DFT results

PET-MAD-S 1.6 (machine-learned potential) predicts that the tungsten sulfide WS₃ [P4̄2₁m] (remark: doubtful) has a mean atomic volume of 33.3 Å³ per atom.
r2SCAN+rVV10 predicts that the zirconium molybdenum sulfide ZrMoS₄ [P6̄m2] (remark: doubtful) has a density of states N(E) averaged over approximately EF ± 0.2 eV of 0.146 states/eV per atom.
PBEsol gives the rhenium nickel arsenide ReNiAs [F4̄3m] a theoretical bandgap of 0.00 eV.
r2SCAN gives the magnesium lead zinc sulfide Mg₃Pb₃Zn₂S₈ [C2/m] (remark: doubtful) an effective mass of electrons of 0.33 mₑ.
PET-OMAD-S (machine-learned potential) predicts that the gallium vanadium nitride Ga₃V₃N₈ [P6̄] (-1% biaxial strain in the (0001) plane) has a mean atomic volume of 12.7 Å³ per atom.
r2SCAN gives YNaAsBr [R3m] a mean atomic volume of 27.2 Å³ per atom.
PBE+rVV10L predicts that CsCl-type AlNi has a density of states N(E) averaged over approximately EF ± 0.2 eV of 0.422 states/eV per atom and an average Fermi velocity of 6.943 10⁵ m/s.
PBE gives the yttrium indium gallium nitride YInGaN₃ [I4mm] a ρ of 6.816 g/cm³, an average nearest-neighbor distance of 2.132 angstrom, an a-axis length of 3.379 angstrom, a c of 13.46 angstrom and an average Y-site bond length (6 nearest neighbors) of 2.376 angstrom.
PBE gives AgSr₂O₆I [Fm3̄m] a mean atomic volume of 15.0 Å³ per atom.
PBE predicts that the Au-Pd-Ag compound Au₂PdAg [F4̄3m] (remark: without LO-TO splitting) has a top zone-centre optical mode of 155 cm^-1.
PBE gives the lutetium gallium aluminum oxide LuGa₂AlO₆ [Cm] (-3% biaxial strain in the (001) plane) an a-axis length of 12.34 angstrom, a unit-cell parameter b of 3.063 angstrom, a c of 6.071 angstrom, a ρ of 6.491 g/cm³, an average nearest-neighbor distance of 1.859 angstrom and a shortest O–X distance (X in the first shell) of 1.774 angstrom.
PBEsol gives LaSO [Cmce] (+0.75% uniaxial strain along [100]) (remark: doubtful) a directional harmonic mean hole mass ⟨1/mh*⟩⁻¹ of 0.855 mₑ.